Calculated properties

GaN, cadmium on the gallium site adjacent to magnesium on the gallium site, charge -1, spin 1/2, about Cs symmetry, nucleus: Cd with 4 N at 2.14 to 2.25 Å, part of the defect, 2.25 Å from the atom with the most spin
functional: r2SCAN on HSE06 geometries
remark: the isotropic part lacks core polarization
¹¹¹Cd isotropic hyperfine coupling constant: 340 MHz
b(¹¹¹Cd) [A∥ = a + 2b]: -45.1 MHz